Computed values

Crystal & Symmetry & Method & Wavelength (dip in reflectance) [nm] & Reflectance (dip in reflectance) [%] \\
\hline
MgZrCuZn & F$\bar{4}$3m & DFT-r2SCAN & 520 & 47 \\